Calculations on tetragonal CCdMnSc<sub>2</sub> (space group P4/mmm) with PET-OMat-S (machine-learned potential) (remark: not the ground state) yield a G<sub>Hill</sub> of 70.91 GPa, a Hill Young's modulus E<sub>H</sub> of 173.3 GPa, a single-crystal elastic constant C11 of 221.4 GPa, a single-crystal elastic constant C12 of 14.57 GPa, a single-crystal elastic constant C13 of 52.29 GPa and a single-crystal elastic constant C33 of 266.0 GPa.

With vdW-DF-cx, we obtain for Si3GeSn2 (space group P3m1) (-3% biaxial strain in the (0001) plane) a D(E) averaged from about 0.4 eV below to about 0.4 eV above E<sub>F</sub> of 0.188 states/eV per atom.

Calculations on Mg2Zn3O5 (space group Imm2) with rigid-ion Morse (force field) yield a K<sub>0</sub> of 139 GPa.

With r2SCAN, we obtain for rhombohedral C<sub>3</sub>W<sub>4</sub> (space group R-3m) (same cell size and shape as V<sub>4</sub>C<sub>3</sub>) a single-crystal elastic constant C33 of 928.8 GPa, a single-crystal elastic constant C44 of 302.4 GPa, a polycrystalline Poisson's ratio ν (Hill average) of 0.335, a longitudinal sound speed in the polycrystalline material of 7.205 km s⁻¹, a speed of sound (shear waves, polycrystal) of 3.591 km s⁻¹ and a θ<sub>D</sub> from elastic constants of 562.2 K.

Calculations on tetragonal AlInTe<sub>4</sub>Zn (space group I-4) with GAM yield a calculated energy gap of 1.26 eV.

Calculations on rhombohedral ordered AlAs<sub>0.75</sub>Sb<sub>0.25</sub> (space group R3m) (-2% strain applied along the [0001] axis) with HSE06 yield a calculated E<sub>g</sub> (direct) of 1.538 eV, an orientationally averaged effective hole mass (harmonic average) of 0.275 mₑ, a strain energy of 3.958 meV/atom and a uniaxial stress σ (positive in tension) of -2.562 GPa.

Calculations on Sn3Zn2CdSe3Te3 (space group P31m) with HSE06 yield a calculated E<sub>g</sub> (direct) of 1.757 eV.

Calculations on monoclinic Ag<sub>4</sub>GeS<sub>6</sub>Si (space group Cm) with PBEsol yield an orientationally averaged effective hole mass (harmonic average) of 0.763 mₑ.